DFT results

V3SiC (space group Cmcm, no. 63), P on the C site (P_C), site fraction 1/6
functional: DFT (r2SCAN)
DOS within ~0.4 eV of EF: 0.627 states/eV per atom